Compound & Space group & Functional & Change in cohesive energy on going from DFT to diffusion QMC [eV atom⁻¹] \\
\hline
rhombohedral Be4ScC2N & No. 160 & diffusion Monte Carlo on cohesion (with LDA's fixed nodes, against r2SCAN) & -0.23 \\
orthorhombic SiO2 & No. 72 & diffusion Monte Carlo on cohesion (with LDA's fixed nodes, against r2SCAN) & 0.03 \\
SiB2CS2 & R3m & diffusion Monte Carlo on cohesion (with LDA's fixed nodes, against r2SCAN+rVV10) & -0.12 \\
LiBC & P63/mmc & diffusion Monte Carlo on cohesion (with LDA's fixed nodes, against r2SCAN) & -0.05 \\
AsF5 & P63/mmc & diffusion Monte Carlo on cohesion (with LDA's fixed nodes, against r2SCAN) & 0.02 \\
trigonal AlBeScC2 & No. 156 & diffusion Monte Carlo on cohesion (with LDA's fixed nodes, against r2SCAN) & -0.20 \\
fluorite-type BaCl2 & - & diffusion Monte Carlo on cohesion (with LDA's fixed nodes, against r2SCAN+rVV10) & -0.09 \\
rhombohedral ScNaTe2 & No. 166 & diffusion Monte Carlo on cohesion (with LDA's fixed nodes, against r2SCAN+rVV10) & -0.18 \\
Mg5Be7As8 & C2/m & diffusion Monte Carlo on cohesion (with LDA's fixed nodes, against r2SCAN+rVV10) & -0.35 \\
BaAl2Si2O8 & P-3 & diffusion Monte Carlo on cohesion (with LDA's fixed nodes, against r2SCAN+rVV10) & -0.02 \\
trigonal MgB3N3Se & No. 147 & diffusion Monte Carlo on cohesion (with LDA's fixed nodes, against r2SCAN) & -0.04 \\
orthorhombic AlOI & No. 29 & diffusion Monte Carlo on cohesion (with LDA's fixed nodes, against r2SCAN+rVV10) & -0.07 \\